Simulation summary

Compound & Symmetry & System & Theory & Remark & Defect level E(0/-1) − E$_{v}$, (001) biaxial strain of +2% [eV] \\
\hline
α-Al2O3 & R-3c & C on Al's site next to Y on Al's site, in its lowest form at each charge & hybrid DFT (HSE06) & the supercell may bias an open shell's anisotropy; a charge isn't stable at this strain; not checked against measurements & 4.578 \\